Simulation summary

compound; theory; thermodynamic trap depth for the first electron [eV]; U value of the defect [eV]; binding energy E_b [eV]
HfO2 with an O vacancy on a threefold site next to Nb and Sr (Δμ(O) = −1 eV); r2SCAN (Freysoldt); 1.86; 0.527; 2.25